Simulation summary

r2SCAN ΔSCF on r2SCAN+rVV10 geometries gives an Al atom (in C4H10AlO; bonded to O and C, and to 2 W of the surface) of reacted AlMe2(OiPr) (split into C4H10AlO (on W) and CH3 (on W)) on bare W(110) (coverage 0.88 per nm²) (remark: its lab check passed, but had no case like this; its calibration, in a metal, may not carry over; other products may be lower) an Al 2p3/2 BE (vs. EF, one-point calibration to experiment) of 72.58 eV.
RPBE on r2SCAN geometries predicts that Co migration by the vacancy mechanism in NiAl (Pm-3m) (on Al's site, paired with a vacancy of Al) (remark: the same calculation in r2SCAN missed its lab check; an upper bound) has an activation energy of diffusion at a fixed vacancy concentration of 1.62 eV.
PBEsol on r2SCAN+rVV10 geometries predicts that an isolated slab with 8 metal-atom layers built from bulk ferroelectric Pca21 Hf0.5Zr0.5O2 in the (101) orientation (polar axis c, Hf and Zr in alternate planes, at -1.5% biaxial strain, with 1 × (OH⁻ added on the positive face and H⁺ added on the negative face) per 36 Å² cell) (remark: not checked against measurements) has a specific surface energy (mean of both faces, relative to the equally strained crystal and free H2O at 0 K) of 1.13 J/m², an energy relative to the bulk monoclinic (P21/c) phase without strain and free H2O at 0 K of 386.5 meV per cation and an energy of the corresponding bulk at the same strain with respect to unstrained monoclinic (P21/c) bulk of 70.5 meV per cation.
r2SCAN gives layered hexagonal (held flat) Al0.75Sc0.25N with La on 12.5% of the cation sites (stress-free, one quasi-random Al30Sc12La6N48 cell) (remark: not checked against measurements) a unit-cell edge length a of 3.565 angstrom and a unit-cell parameter c of 4.364 angstrom.
r2SCAN gives cobalt incorporated on the aluminum sublattice in aluminium arsenide (AlAs) (lowest-energy structure taken separately for each charge) (remark: not checked against measurements) an Ω_rel for q = -1 with EF at the valence-band maximum of -2.4 Å^3, a relaxation volume ΔV_rel of the -1 charge state, Fermi energy at the conduction band edge of 0.7 Å^3, a linear strain dependence of the formation energy under in-plane biaxial tension on (001), defect charge -1, Fermi level pinned at the valence band edge of 12 meV/% and a ∂E_form/∂ε for [110] uniaxial loading with free lateral relaxation, tensile strain positive, charge -1, Fermi energy at the VBM of 6 meV/%.
ωB97M-V//ωB97X-D3(BJ) predicts that gaseous W(vinyl)F4 (name: tetrafluoro(vinyl)tungsten) (remark: not checked against measurements) has a first adiabatic ionization energy of 8.39 eV.
HSE06 predicts that chromium incorporated on the aluminum sublattice in corundum (aluminum(III) oxide) (charge 0, spin 3/2, about C3 symmetry, nucleus: O with 3 Al at 1.84 to 1.96 Å and 1 Cr at 1.94 Å, 1.94 Å from the atom with the most spin, mean of 3 alike) has an integrated p spin density inside the atomic PAW sphere of 0.006 electrons.
scalar-relativistic r2SCAN predicts that an isolated pair of neutral Sb and Au atoms (lowest electronic state found, spin-unrestricted) has a difference between the numbers of majority- and minority-spin electrons at 0.9 Å of 0.00, a difference between the numbers of majority- and minority-spin electrons at 1 Å of 0.00, a difference between the numbers of majority- and minority-spin electrons at 1.1 Å of 0.00, a difference between the numbers of majority- and minority-spin electrons at 1.2 Å of 2, a difference between the numbers of majority- and minority-spin electrons at 1.3 Å of 2 and a difference between the numbers of majority- and minority-spin electrons at 1.4 Å of 2.
PBE0-D3(BJ)//ωB97X-D3(BJ) predicts that the gas-phase dissociative ionization e⁻ + SnMe3F → SnMe3⁺ + F + 2 e⁻ (remark: not checked against measurements) has a thermodynamic threshold (T = 0 K) of 11.48 eV.
r2SCAN gives an O atom (bonded to 3 In and 1 Ga; 2.78 Å from the defect) at an O vacancy holding one H (charge +1; as H on metal; the missing O was bonded to 3 In and 1 Zn; nearest metals In at 1.9 Å, In at 2.2 Å, In at 2.3 Å, Ga at 3.5 Å and Zn at 3.5 Å) in amorphous multicomponent oxide with In, Ga and Zn cations in a mole ratio of 2:1:1 (remark: such values missed their lab check; a learned potential made the glass; includes a lasting rearrangement of the glass) a ¹⁷O quadrupole coupling constant (C_Q) of 2.55 MHz and an electric field gradient asymmetry parameter of 0.62.
HSE06 predicts that tetragonal diplatinum silicide (remark: not checked against measurements) has an AFS (sum of spin-up and spin-down) of 27.9 Å⁻², a mean Fermi velocity vF of 13.6 ×10⁵ m/s and a density of states at the Fermi level of 0.205 states/(eV atom).
r2SCAN gives tetragonal (P42/nmc) Hf0.5Zr0.5O2 with N on 1.56% of the anion sites and F on 1.56% of the anion sites (zero stress, one Hf16Zr16O62NF special quasirandom structure (SQS)) (remark: not checked against measurements; the tetragonal cell is distorted, and is tetragonal only on average) a pseudocubic lattice parameter, shortest axis of 5.087 angstrom, an intermediate axis length of the pseudocubic unit cell of 5.103 angstrom and a longest pseudocubic axis of 5.230 angstrom.
transition-state theory on rev-vdW-DF2//r2SCAN+rVV10 (no better than guessing on published processes) predicts that the initial uptake of tricarbonyl(trimethylenemethane)ruthenium after the inhibitor (dimethylamino)trimethylsilane (100 Pa; a layer with a one-molecule gap in each cell wherever it stays) on bare Ru(0001) versus amorphous Si3N4 with 4.3 F and 4.3 NH per nm² (precursor pressure at the surface 10 Pa) (remark: this method missed its lab check on sticking probabilities; first steps on ideal surfaces, not a film's selectivity; one patch of a glass that a learned potential made; the slab has a lower form; this approach missed its lab check on selectivity; uptake on Ru(0001) may be too high; uptake on fluorinated Si3N4 may be too low) has a log10 of the uptake rate on Ru(0001) over that on fluorinated Si3N4 (150 °C) of 15.9.
LAK on r2SCAN geometries predicts that GaN (P63mc) with Be on 6.25% of the Ga sites (2.7×10²¹ cm⁻³) (periodic array of neutral dopants, at the undoped r2SCAN lattice, no spin-orbit coupling) (remark: not checked against measurements) has a M_rms·V_cell for dopant scattering of holes (q = 0.61 Å⁻¹, states 0.17 eV from Ev) of 20 eV Å³.
scalar-relativistic ωB97M-V gives a neutral Li atom interacting with a neutral Cu atom in vacuum (lowest-energy spin-unrestricted solution found) (remark: unlike r2SCAN's) a difference between the numbers of majority- and minority-spin electrons at 0.25 Å of 0.00, a difference between the numbers of majority- and minority-spin electrons at 0.3 Å of 0.00, a difference between the numbers of majority- and minority-spin electrons at 0.35 Å of 0.00, a difference between the numbers of majority- and minority-spin electrons at 0.4 Å of 0.00, a difference between the numbers of majority- and minority-spin electrons at 0.45 Å of 0.00 and a difference between the numbers of majority- and minority-spin electrons at 0.5 Å of 0.00.
HSE06 on r2SCAN geometries gives 4H-SiC (P63mc) with Te on 2.08% of the C sites (1.0×10²¹ cm⁻³) (periodic array of neutral dopants, site beside 4 Si (hexagonal), at the undoped r2SCAN lattice, site symmetry m, no spin-orbit coupling) (remark: not checked against measurements; another form is close in energy, and other methods may prefer it) a calculated mean energy of the in-gap impurity band above the valence band maximum of 2.16 eV, a calculated in-gap impurity band minimum (energy above the VBM) of 1.74 eV, a calculated top of the impurity band in the band gap, measured from the valence band maximum of 2.27 eV, an occupied fraction of the impurity-derived gap states of 100 %, a dopant (Te) contribution to the in-gap defect band of 6 % and a total projected weight of the in-gap impurity states on Te's neighbors of 25 %.